First-principles data

crystal & method & remark & result \\
\hline
amorphous GeSiSbTe (atomic ratio Ge:Si:Sb:Te = 11:6:17:66) & r2SCAN+rVV10 & a learned potential made the glass & mass density ρ_m 5.447 g/cm³; Young's modulus of elasticity 20.6 GPa; mean coordination number 2.70; avg. bond length 2.758 Å; formation energy 0.0232 eV atom⁻¹ \\
amorphous In–Mg–Ga–Zn–O (23.7 at.% In, 8.9 at.% Mg, 6.8 at.% Ga, 3 at.% Zn and 57.6 at.% O) & r2SCAN+rVV10 & a learned potential made the glass & mass density ρ_m 5.913 g/cm³; Young's modulus of elasticity 112 GPa; mean coordination of the cations 5.15; avg. bond length 2.085 Å; formation energy -2.00 eV atom⁻¹ \\